{"formula": "trigonal PbPtS3Te", "sg": "P3m1", "xc": "rVV10", "atomic volume [Å3/atom]": 24.6}
{"formula": "rutile SnO2", "sg": "P42/mnm", "case": "biaxially strained by -3% in the (110) plane, cell otherwise fixed", "xc": "HSE06", "theoretical Eg^dir [eV]": 3.588, "lab value": "unstrained SnO2 (P42/mnm): band gap = 3.6 eV (0 K)"}
{"formula": "cubic La3GaC", "sg": "Pm-3m", "xc": "r2SCAN", "atomic volume [Å3/atom]": 27.9}
{"formula": "cubic ZnNiSb", "sg": "F-43m", "xc": "rev-vdW-DF2", "theoretical band-gap energy [eV]": 0.00}
{"formula": "MnGa2S2O2", "sg": "C2", "xc": "r²SCAN+SOC", "remark": "not the ground state", "largest local magnetic moment (spin contribution) [Bohr magnetons]": 4.467, "maximum on-site orbital magnetic moment (absolute value) [Bohr magnetons]": 0.000}
{"formula": "tetragonal YRuPO", "sg": "P4/nmm", "xc": "PBEsol", "electron-phonon resistivity at 300 K [μΩ cm]": 52.3}
{"formula": "tetragonal Ba2ZrSnO6", "sg": "P4/mmm", "xc": "MS0", "E_f [eV per atom]": -2.99}
{"formula": "tetragonal YZnSi", "sg": "I41md", "xc": "PBEsol", "E_f [eV per atom]": -0.69}